When the LuYO$_3$(11-20) surface (R3c) (8.5 Å film) is calculated with HSE06, the electron affinity (EA) is 1.88 eV.